First-principles data

Task: estimate the PBE0-D3(BJ)//ωB97X-D3(BJ) result for the reactant-side complex (gas-phase ligand exchange, GaF3 + GeH4 → GaHF2 + GeH3F) (singlet) (remark: not checked against measurements).
Answer: relative enthalpy at 298 K (vs. separated reactants) -33.6 kJ/mol